Calculated properties

compound & space group & method & calculated excess of the least direct gap over the band gap by DD-RSH-CAM [eV] \\
\hline
CaHfO3 & R-3 & DD-RSH-CAM with spin-orbit coupling & 0.07 \\
lutetium scandate & R3c, #161 & DD-RSH-CAM with spin-orbit coupling & 0.00 \\